Within PBEsol, the band of the bend of CH bonded to two C and Ru (mixed with the bend of OH bonded to two Al; the 5th highest in wavenumber of 5 such; 5 modes per cell) at the reacting site after the step O-H* + Ru(EtCp)2 → O-Ru(EtCp)* + EtCpH on hydroxylated α-Al2O3(0001) (15.3 bridging OH/nm²) (cell area 1.4 nm²) (remark: such values missed their lab check in r2SCAN+rVV10; the product may have lower forms) is found to have a harmonic wavenumber (intensity-weighted mean) of 793 cm-1.
Interstitial O next to interstitial O in monoclinic ZrO2 (P21/c) (charge -2, C1 symmetry, local vibrational mode: the only one, mainly a stretch of O-O) was studied in PBEsol at r²SCAN's lattice (remark: its lab check passed, but had no case like this), where its harmonic wavenumber equals 914 cm-1.
Within r²SCAN+rVV10, the band of the in-plane vibration of H bonded to three Ir (the lower in wavenumber of 2 such; one mode per cell) at the reacting site after the step SiHMe3 → SiMe3* + H* on uncovered (111) face of iridium (cell area 1.0 nm²) (remark: such values missed their lab check in r2SCAN+rVV10; the product may have lower forms) is found to have a harmonic wavenumber of 659 cm-1 and a harmonic wavenumber with D in place of H of 466 cm-1.
The band of the antisymmetric Ge-H stretch of GeH3 bonded to Ge (2 modes per cell) at the reacting site after the step Ge2H6(g) → Ge2H5* + H* (at the two atoms of one dimer (bare Si and bare Si)) on otherwise H-covered Si(001)-2×1 (2.4 nm² cell) was studied in PBEsol (remark: the product may have lower forms), where its harmonic wavenumber (intensity-weighted mean) equals 2088 cm-1.
The (Be_Ga–Li_i) defect complex in monoclinic Ga2O3 (charge 0, at a 4-fold site of Ga, Cs symmetry, local vibrational mode: the 2nd highest of 2, shared by the defect's Li and Be) was studied in HSE06 at r²SCAN's lattice (remark: its lab check passed, but had no case like this), where its harmonic wavenumber equals 904 cm-1.
A gain peak (mostly the rock of CH3 bonded to C) in the infrared difference spectrum (after less before, reacting groups only, field normal to the surface, 20 cm-1 line width) of the step O-AlMe(OiPr)* + H2O → O-Al(OH)(OiPr)* + CH4 (earlier: AlMe2(OiPr) monomer binds at O-H and loses Me as CH4) on amorphous InGaZnO4 slab bearing 6.9 OH per square nanometer of surface (cell area 1.2 nm²) was studied in r²SCAN+rVV10 (remark: such values missed their lab check in r2SCAN+rVV10; one small patch, and a learned potential made the glass; the product may have lower forms), where its harmonic wavenumber equals 1124 cm-1.
Within r²SCAN, the (Si_C–N_i) defect complex in 4H-SiC (4H polytype, charge +1, C1 symmetry, local vibrational mode: the 4th highest of 5, mostly of atoms other than the defect's N and Si, in a phonon gap) (remark: its lab check passed, but had no case like this) is found to have a harmonic wavenumber of 676 cm-1, a harmonic wavenumber (³⁰Si in place of ²⁸Si at the defect's Si) of 675 cm-1 and a harmonic wavenumber (¹³C in place of ¹²C at a C 2.10 Å from the defect's Si) of 663 cm-1.
Within r²SCAN+rVV10, the band of the antisymmetric deformation of CH3 bonded to Mo (2 modes per cell) at the reacting site after the step O-MoCl4* + AlMe3 → O-MoMeCl3* + AlMe2Cl (earlier: MoCl5 binds at O-H and loses Cl as HCl) on hydroxylated (101) face of α-cristobalite SiO2 with 4.9 OH nm⁻² present as single silanols (cell area 1.6 nm²) (remark: such values missed their lab check in r2SCAN+rVV10; the product may have lower forms) is found to have a harmonic wavenumber (intensity-weighted mean) of 1409 cm-1 and a harmonic wavenumber with D in place of H of 1027 cm-1.
The band of the symmetric C-H stretch of CH2 bonded to C and N (mixed with the symmetric C-H stretch of CH3 bonded to N; one mode per cell) at the reacting site before the step N-Hf(NH2)(NEtMe)2* + NH3 → N-Hf(NH2)2(NEtMe)* + HNEtMe (earlier: Hf(NEtMe)4 binds at N-H and loses NEtMe as HNEtMe, then NH3 replaces the grafted group's NEtMe with NH2, releasing HNEtMe) on β-Si3N4(0001) (NH2: 6.0 nm⁻², NH: 6.0 nm⁻²) (cell area 1.5 nm²) was studied in r²SCAN+rVV10 (remark: such values missed their lab check in r2SCAN+rVV10), where its harmonic wavenumber equals 2893 cm-1 and its anharmonic wavenumber (Morse estimate) equals 2755 cm-1.
Within rev-vdW-DF2, the band of the C-H stretch of CH3 bonded to C (the lower in wavenumber of 2 such; 2 modes per cell) at the reacting site after the step SiH3(NiPr2) → SiH3* + NiPr2* on uncovered (110) face of molybdenum (cell area 1.1 nm²) (remark: such values missed their lab check in r2SCAN+rVV10; the product may have lower forms) is found to have a harmonic wavenumber (intensity-weighted mean) of 2840 cm-1.
Within r²SCAN, the (Si_Hf–Zr_Hf) defect complex in ferroelectric orthorhombic HfO2 (charge -1, C1 symmetry, local vibrational mode: the only one, mainly a stretch of O-Si) (remark: its lab check passed, but had no case like this; may lie within the host's longitudinal optical band) is found to have a harmonic wavenumber of 830 cm-1, a harmonic wavenumber (³⁰Si in place of ²⁸Si at the defect's Si) of 825 cm-1 and a harmonic wavenumber (¹⁸O in place of ¹⁶O at an O 1.68 Å from the defect's Si) of 803 cm-1.
Within rev-vdW-DF2, the band of the O-H stretch of OH bonded to Ga (4 modes per cell) at the reacting site before the step O-H* + SiMe3(NMe2) → O-SiMe3* + HNMe2 on GaAs(110), with one OH on each top Ga and one H on each top As (1.4 nm² cell) is found to have a harmonic wavenumber (intensity-weighted mean) of 3651 cm-1.
Within r²SCAN, the (N_P–H_i) defect complex in GaP (charge -1, C2v symmetry, local vibrational mode: the 5th highest of 6) (remark: the cell may be too small) is found to have a harmonic wavenumber of 500 cm-1, a harmonic wavenumber (D in place of the defect's H) of 493 cm-1 and a harmonic wavenumber (¹⁵N in place of ¹⁴N at the defect's N) of 485 cm-1.
The (As_Ge–Si_Ge) defect complex in Ge (at the measured lattice, charge +1, C3v symmetry, local vibrational mode: the highest of 2, 2-fold degenerate) was studied in r²SCAN, where its harmonic wavenumber equals 385 cm-1, its harmonic wavenumber (64-site cell, one k-point) equals 386 cm-1 and its harmonic wavenumber (³⁰Si in place of ²⁸Si at the defect's Si) equals 375 cm-1.
Within HSE06 at r²SCAN's lattice, H_i in Cu2O (Pn-3m) (charge +1, Cs symmetry, local vibrational mode: the 3rd highest of 6 found about its light atoms, a bend or wag of H across its bond to O) (remark: the structure may be metastable in r2SCAN) is found to have a harmonic wavenumber of 835 cm-1.
Within r²SCAN+rVV10, the band of the N-H stretch of weakly hydrogen-bonded NH bonded to Ga and Si (one mode per cell) at the reacting site after the step N-H* + SiMe3(NMe2) → N-SiMe3* + HNMe2 on GaN(10-10) slab with a single H adsorbed on every top-layer N and a single NH2 on every top-layer Ga (cell area 1.0 nm²) (remark: the product may have lower forms) is found to have a harmonic wavenumber of 3413 cm-1 and a harmonic wavenumber with D in place of H of 2492 cm-1.
Within PBEsol at r²SCAN's lattice, H_i in cubic Sc2O3 (charge -1, C3 symmetry, local vibrational mode: the 2nd highest of 2) is found to have a harmonic wavenumber (80-site cell, one k-point) of 921 cm-1.
Within PBEsol, the band of the O-H stretch of OH bonded to three La (one mode per cell) at the reacting site after the step O-H* + HfCl4 → O-HfCl3* + HCl on hydroxylated h-La2O3(0001) slab carrying 10.0 OH groups per nm² (cell area 1.2 nm²) (remark: such values missed their lab check in r2SCAN+rVV10; one of several forms of this termination; the product may have lower forms) is found to have a harmonic wavenumber of 3665 cm-1.
Within RPBE at r²SCAN's lattice, the (Si_Y–Zr_Y) defect complex in cubic Y2O3 (charge 0, C1 symmetry, local vibrational mode: the 2nd highest of 3, mainly a stretch of O-Si) (remark: its lab check passed, but had no case like this) is found to have a harmonic wavenumber of 733 cm-1.
Within rev-vdW-DF2, the band of the bend of CH bonded to two C and two W (mixed with the bend of CH bonded to two C and W; the highest in wavenumber of 5 such; 2 modes per cell) at the reacting site after the step RuCp2 → Ru(C5H5)* + C5H5* on bare W(110) (1.1 nm² cell) (remark: such values missed their lab check in r2SCAN+rVV10; the product may have lower forms) is found to have a harmonic wavenumber (intensity-weighted mean) of 1267 cm-1.
Within PBEsol, the band of the antisymmetric C-H stretch of CH3 bonded to N (2 modes per cell) at the reacting site before the step NMe2* → MeN=CH2* + H* (earlier: NMe2 is adsorbed alone) on bare Ru(0001) (1.0 nm² cell) (remark: such values missed their lab check in r2SCAN+rVV10) is found to have a harmonic wavenumber (intensity-weighted mean) of 2972 cm-1.
N_O in MgO (charge +4, Cs symmetry, local vibrational mode: the highest of 4) was studied in HSE06 at r²SCAN's lattice (remark: its lab check passed, but had no case like this), where its harmonic wavenumber equals 1094 cm-1.
The (Nb_W–H_i) defect complex in 2H-WSe2 (2H polytype, at the measured lattice, charge 0, C2v symmetry, local vibrational mode: the highest of 4) was studied in PBEsol, where its harmonic wavenumber equals 1399 cm-1.
The (Hf_Al–H_i) defect complex in AlN (charge -1, C1 symmetry, local vibrational mode: the highest of 3, mainly a stretch of Hf-H) was studied in PBEsol at r²SCAN's lattice, where its harmonic wavenumber equals 1783 cm-1.